α-Ge2Hg3K2S8 by r2SCAN+rVV10 => electron effective mass 0.41 electron masses